Task: estimate the r²SCAN with half a core hole result for an O atom (neighbours Zn at 2.00 Å (which has 3 O), In at 2.06 Å (5 O), In at 2.11 Å (5 O); 2.92 Å from the defect) at an O vacancy (charge 0; the missing O was bonded to 3 In and 1 Zn; nearest metals Zn at 1.8 Å, In at 1.9 Å, In at 2.1 Å, In at 2.2 Å and In at 3.6 Å) in amorphous In-Ga-Zn-O (In:Ga:Zn = 2:1:1) (1 eV broadening, energy scale calibrated to ZnO's measured peak) (remark: not checked against measurements; a learned potential made the glass; includes a lasting rearrangement of the glass).
Answer: O K-edge absorption cross section at the 1st of 3 peaks 0.82 Mb, X-ray absorption cross-section σ at the 2nd of 3 O K-edge peaks 0.88 Mb and O K-edge absorption cross section at the 3rd of 3 peaks 0.54 Mb

Q: What does PBEsol ΔSCF on r²SCAN+rVV10 geometries give for an F atom (in a molecule with no bond to the surface; bonded to C; one of 6 alike) of intact adsorbed hexafluoroacetylacetone (enol) on non-crystalline SiO$_{2}$ carrying 4.1 Si-CH$_{3}$ terminations per nm² of surface (coverage 0.69 per nm²) (remark: not checked against measurements; one small patch, and a learned potential made the glass; at best metastable, as a reacted form is lower)?
A: The shift in fluorine 1s binding energy from that of fluorine bonded to carbon in Hhfac vapor at 1.34 Å from the neighboring heavy atom is -1.12 eV.

Task: estimate the r²SCAN-D4//ωB97X-D3(BJ) result for gaseous Sb(CF3)3 (name: tris(trifluoromethyl)antimony) (remark: not checked against measurements).
Answer: vertical IE 10.41 eV, AIE 9.77 eV, vertical electron affinity (VEA) 0.33 eV, electron affinity (adiabatic) 1.41 eV and vertical detachment energy (VDE) of the anion 2.96 eV

Q: What does r²SCAN-D4//ωB97X-D3(BJ) give for the gas-phase dissociative electron attachment e⁻ + CrCp → Cr + Cp⁻ (remark: not checked against measurements)?
A: The thermochemical threshold E$_{th}$(0 K) is 0.54 eV.

Q: What does HSE06 on r²SCAN geometries give for an O atom (neighbours Ga at 1.78 Å (which has 4 O), Zn at 1.93 Å (4 O), In at 2.21 Å (5 O); 4.03 Å from the defect) at an O vacancy holding one H (charge 0; as H on metal; the missing O was bonded to 1 In, 1 Ga and 2 Zn; nearest metals Ga at 1.8 Å, Zn at 2.1 Å, In at 2.4 Å, Zn at 2.6 Å and Ga at 2.6 Å) in amorphous InGaZnO4 (cooled at 270 K/ps) (remark: a learned potential made the glass; this form is never the stable one in HSE06)?
A: The integrated s spin density within the atom's PAW sphere is 0.003 electrons and the on-site p spin magnetisation within the PAW radius is 0.053 electrons.

Q: What does DD-r²SCAN + one-dimensional multiphonon theory with HSE06 coupling give for calcium on the aluminum site (Ca$_{Al}$) in wurtzite aluminum nitride [P6$_{3}$mc] (net spin 2 μB at charge +1 and 1 μB at charge 0) (remark: from an extrapolated curve; such values missed their lab check badly, and real capture can be far faster)?
A: The hole trapping cross-section at 300 K, direct multiphonon mechanism, trap charge 0 before capture is 5.1e-15 cm².

Task: estimate the r²SCAN+rVV10 result for a free-standing (100) film of 12 cation layers cut from monoclinic (P21/c) HfO2 (bare) (remark: not checked against measurements; the k-mesh can miss a band edge).
Answer: average bulk-based EA of the two surfaces 3.36 eV

Task: estimate the r²SCAN+rVV10//rev-vdW-DF2 result for surface-bound CH$_{2}$CHCH$_{2}$ on the mixed Co/Si-terminated (110) plane of CoSi$_{2}$ (1.21 nm² cell) (remark: not checked against measurements).
Answer: mean energy of formation per adsorbate from CH$_{4}$(g) and H$_{2}$(g) at 0.8 per nm² 2.26 eV, mean energy of formation per adsorbate from CH$_{4}$(g) and H$_{2}$(g) at 1.6 per nm² 2.33 eV, mean energy of formation per adsorbate from CH$_{4}$(g) and H$_{2}$(g) at 2.5 per nm² 2.37 eV, mean energy of formation per adsorbate from CH$_{4}$(g) and H$_{2}$(g) at 3.3 per nm² 2.39 eV, mean energy of formation per adsorbate from CH$_{4}$(g) and H$_{2}$(g) at 4.9 per nm² 2.64 eV and mean energy of formation per adsorbate from CH$_{4}$(g) and H$_{2}$(g) at 6.6 per nm² 3.18 eV

Task: estimate the rev-vdW-DF2 result for the formation of adsorbed 1,5-cyclooctadiene and H* from cyclo[CH$_{2}$CH$_{2}$CH$_{2}$CHCH$_{2}$CH$_{2}$CHCH]* on Ir(111) (cod: 1,5-cyclooctadiene).
Answer: C-H bond length in the transition state (breaking bond) 1.47 angstrom, magnitude of the TS imaginary frequency with the slab atoms held fixed 657 cm⁻¹, transition-state net Bader charge of the adsorbate 0.02 e and zero-point energy contribution to the forward activation barrier -0.07 eV

Task: estimate the r2SCAN result for an O atom (bonded to 3 In; 2.69 Å from the defect) at an O vacancy holding one H (charge +1; as H on metal; the missing O was bonded to 2 In and 1 Ga; nearest metals In at 2.0 Å, In at 2.2 Å, Ga at 2.9 Å, In at 3.3 Å and In at 3.9 Å) in amorphous In-Ga-Zn oxide (In:Ga:Zn = 4:1:1) (remark: such values missed their lab check; a learned potential made the glass; includes a lasting rearrangement of the glass).
Answer: ¹⁷O quadrupolar coupling constant C_Q 3.44 MHz and EFG asymmetry parameter η 0.65

Q: What does LDA give for perovskite-type SrHfO$_{3}$ ((001) film at +3% biaxial strain, space group Pnma) (remark: not checked against measurements)?
A: The energy cost of straining the stress-free cell is 125.2 meV per formula unit and the average in-plane stress (tensile positive) is 10.1 GPa.

Q: What does PBEsol give for sulfur on the silicon site (S$_{Si}$) in alpha-molybdenum disilicide [I4/mmm] (remark: not checked against measurements)?
A: The ΔE^f (hydrostatic, ΔV/V$_{0}$ = -1.5%) is 9 meV, the ΔE^f (hydrostatic, ΔV/V$_{0}$ = +1.5%) is -12 meV, the strain-induced change in formation energy, (001) biaxial strain of -2% is 66 meV, the strain-induced change in formation energy, (001) biaxial strain of +2% is -101 meV, the ΔE^f (σ ∥ [100], ε = -1%) is 9 meV and the ΔE^f (σ ∥ [100], ε = +1%) is -21 meV.